First-principles data

GGA-PBEsol run on Zr2TaC3 (space group P-3m1), (10-10) facet, 11.2 Å film finished: calculated bandgap energy = 0.00 eV
GGA-PBEsol run on Fe2CoAg (space group Pmmm), (110) facet, 8.6 Å film finished: calculated bandgap energy = 0.00 eV
GGA-PBE run on TaWMoAs2P (space group Cm) finished: calculated bandgap energy = 0.00 eV
PBE+rVV10L run on CoSbO4 (space group Imma), (110) surface, 8.4 Å film finished: calculated bandgap energy = 0.69 eV